| Compound | Symmetry | Theory | Remark | Formation energy per atom [eV/atom] |
|---|---|---|---|---|
| rhombohedral As1 B1 P1 Sb1 | R3m | r²SCAN | - | 0.2 |
| orthorhombic Mo2 Te8 Ti1 W1 | Pmm2 | GGA-PBE | doubtful: it includes the strain energy of another functional's geometry | -0.2 |
| tetragonal Cs1 F3 Pb1 | I4/mcm | GGA-PBE | - | -2.5 |
| Al5As4Sb | Cm | MACE-MPA-0 (machine-learned potential) | - | -0.4 |
| rhombohedral ordered NiSn0.25Si0.75 | R3 | r²SCAN | - | -0.2 |
| orthorhombic perovskite RbNbO3 | - | AM05 | doubtful: it includes the strain energy of another functional's geometry | -2.4 |
| monoclinic Hf1 N3 Zr2 | P2/m | GGA-PBE | - | -1.7 |
| In5AlP6 | P-4m2 | GGA-PBE | - | -0.3 |